tetragonal CsRbNiH4 [I-4m2, No. 119], with the lattice vectors of CsRbPdH4 by B1WC -> calculated band gap 2.67 eV